Computed values

Gd3CuO6 in P-1, no. 2 by DFT (PBEsol) => volume 13.1 Å³ per atom
MnAu2Ga in Fm-3m by r2SCAN meta-GGA => volume 16.4 Å³ per atom